First-principles data

crystal & symmetry & case & functional & remark & result & experiment \\
\hline
ordered Ga$_{0.6}$Al$_{0.4}$As & Cm & P at the As position (P$_{As}$) (site 1 of 5), 1 out of 15 & HSE06 & - & calculated largest gap near E$_{F}$ 1.803 eV; calculated E$_{LUMO}$ − E$_{HOMO}$ 1.803 eV & Ga0.6Al0.4As (alloy, F-43m): band gap 1.92 eV (film, 296 K, band-edge photoluminescence peak energy, composition by AES) \\
Ir$_{2}$RuY$_{4}$ & R-3m & - & PBEsol+DMFT & - & highest long-lived on-site d-electron moment in the paramagnetic (PM) phase 0.070 μB; maximum instantaneous local moment of a d shell 1.444 μB; quasiparticle mass enhancement 1.034 & - \\
thallium arsenic selenide (Tl$_{3}$AsSe$_{3}$) & R3m & (11-20) facet, t$_{film}$ = 4.9 Å & PBEsol & - & E$_{vac}$ − E$_{VBM}$ 4.53 eV & - \\
OsRb$_{2}$Cl$_{4}$Br$_{2}$ & I4/mmm & (100) facet, t$_{film}$ = 10.7 Å & LDA & - & net spin moment 0.22 μB/atom & - \\
UMn4P2 & No. 136 & - & HISS & - & near-Fermi-level density of states (DOS, window half-width ≈ 0.4 eV) 0.337 states/eV per atom & - \\
AlInNi$_{2}$Pd$_{2}$Ti$_{2}$ & P-4m2 & neutral Ni antisite on the In site (Ni$_{In}$), 32 atoms/cell & r²SCAN-L & doubtful: the average over energy may be far from the value at the Fermi level itself, and can even change the other way & near-Fermi-level density of states (DOS, window half-width ≈ 0.4 eV) 0.792 states/eV per atom & - \\
PdScGe & P31m & Pb at the Ge position (Pb$_{Ge}$) (next to 6 Pd and 3 Sc), 1 out of 9 & PET-MAD-S 1.6 (machine-learned potential) & - & ΔE$_{sub}$ 1.15 eV & - \\
PdNb$_{2}$ & I4/mcm & (101) facet, t$_{film}$ = 6.0 Å & r2SCAN & - & γ$_{surf}$ 2.16 J/m^2 & - \\
ordered W$_{0.25}$Mo$_{0.75}$Se$_{2}$ & Imm2 & neutral Se monovacancy (V$_{Se}$) (site 3 of 4), 24 atoms/cell & CAM-B3LYP & - & calculated largest gap near E$_{F}$ 2.628 eV; calculated E$_{LUMO}$ − E$_{HOMO}$ 2.628 eV & - \\
ZnAgCuSiS$_{4}$ & I-4 & - & PET-MAD-S 1.6+D3(BJ) (machine-learned potential) & - & Cu$_{2}$ZnSiS$_{4}$–Ag$_{2}$ZnSiS$_{4}$ mixing energy (I-4 endmembers as reference) -1.754 meV/atom & - \\
Al$_{3}$InPAs$_{3}$ & Pmm2 & Pb at the In position (Pb$_{In}$), 1 out of 4 & vdW-DF3-opt1 & doubtful: it includes the strain energy of another functional's geometry & ΔE$_{sub}$ 1.44 eV & - \\
Sn$_{2}$Ag$_{2}$Mg$_{2}$Sr & R-3m & (10-10) facet, t$_{film}$ = 5.4 Å & LDA & - & near-Fermi-level density of states (DOS, window half-width ≈ 0.2 eV) 0.362 states/eV per atom & - \\
SrCaCo4Ga2B2 & C2 & - & HSE06 & doubtful: it includes the strain energy of another functional's geometry & ΔE$_{f}$ 0.10 eV atom⁻¹ & - \\
Pd$_{5}$Ti$_{3}$ & P4/mmm & - & AM05 & - & near-Fermi-level density of states (DOS, window half-width ≈ 0.4 eV) 0.789 states/eV per atom & - \\
U$_{2}$PN$_{2}$ & P-3m1 & (10-11) facet, t$_{film}$ = 5.8 Å & optPBE-vdW & doubtful: the average over energy may be far from the value at the Fermi level itself, and can even change the other way & near-Fermi-level density of states (DOS, window half-width ≈ 0.2 eV) 1.546 states/eV per atom & - \\
B$_{4}$PAs$_{2}$Sb & Pmm2 & neutral As monovacancy (V$_{As}$) (site 1 of 2), relative to the pure elements, supercell of 32 atoms & vdW-DF-cx & doubtful: it includes the strain energy of another functional's geometry & defect formation energy 5.60 eV & - \\
Ti2TaNi & P4/mmm & (110) surface, 8.4 Å film & SOGGA & - & γ$_{surf}$ 2.37 J/m^2 & - \\
Ti$_{5}$HfN$_{5}$ & C2/m & - & GAM & - & near-Fermi-level density of states (DOS, window half-width ≈ 0.4 eV) 0.487 states/eV per atom & - \\
Bi$_{2}$GaLa & P6/mmm & Te at the Bi position (Te$_{Bi}$) (next to 4 Bi and 4 La), 1 out of 24 & r2SCAN & - & near-Fermi-level density of states (DOS, window half-width ≈ 0.4 eV) 0.259 states/eV per atom & - \\
RuIn2 & P4/mmm & - & r2SCAN & - & lattice constant a 4.555 Å; c 3.045 Å; crystal density 8.693 g/cm^3; ⟨d$_{NN}$⟩ 2.739 Å; average distance between In and its 10 nearest neighbours 2.993 Å & - \\
Ta5Co & C2/m & (100) surface, 19.2 Å film & r2SCAN & - & work function φ 4.06 eV & - \\
Al$_{2}$InNiIr$_{2}$Ti$_{3}$ & Amm2 & - & HSE12s & - & near-Fermi-level density of states (DOS, window half-width ≈ 0.2 eV) 0.107 states/eV per atom & - \\
KAsSeO6 & P312 & (11-20) surface, 4.8 Å film & PBEsol & - & γ$_{surf}$ 0.42 J/m^2 & - \\
B19 WIr & Pmma & (110) surface, 8.2 Å film & r²SCAN+SOC & - & near-Fermi-level density of states (DOS, window half-width ≈ 0.2 eV) 0.777 states/eV per atom & - \\